r²SCAN predicts that HfWN2 [P-6m2, no. 187] has a density of states within about 0.4 eV of the Fermi level of 0.145 states/eV per atom.

r²SCAN gives MgCdZnO3 [Cm, no. 8] a calculated band gap of 1.25 eV.

revPBE predicts that a Bi-on-Ge substitution (Bi_Ge) in SnGeSi2O8 [Cmmm, no. 65] (substituted fraction x = 1/4) (remark: doubtful) has a net spin moment of the cell of 0.922 μB.

rev-vdW-DF2 predicts that a sheet of HfZrSe4 [C2/m] (1 layer) has an ionization potential of 5.71 eV.

GGA-PBEsol gives a neutral H interstitial defect (H_i) in AlGaN2 [Cm, no. 8] (-1% biaxial strain in the (11-20) plane, 32-atom supercell) a net spin moment of the cell of 0.969 μB and a largest spin moment on one atom of 0.083 μB.

GGA-PBEsol predicts that a neutral Hf vacancy defect (Vac_Hf) in HfZrTiN3 [Imm2, no. 44] (30-atom cell, μ_i = μ_i(pure element)) has a formation energy of 3.01 eV.

GGA-PBEsol gives ScTaB2 [Pmn21, no. 31] a density of states within about 0.2 eV of the Fermi level of 0.514 states/eV per atom.

LDA gives InGa2AlAsN3 [Cm, no. 8] (remark: doubtful: it includes the strain energy of another functional's geometry) a formation energy of -0.44 eV/atom.